First-principles data

With DFT-LDA, we obtain for a bilayer of GaSe-type GaInSe2 (Se-Ga-In-Se from the bottom) on GaSe-type GaInSe2 (Se-In-Ga-Se from the bottom) midway between AbbA BaaB and AbbA CbbC stacking (bottom-up stacking notation, uppercase anions) (remark: not checked against measurements) an energy relative to AbbA BaaB stacking of 14.97 meV per unit cell and an interlayer spacing between the facing atomic planes of 3.156 Å.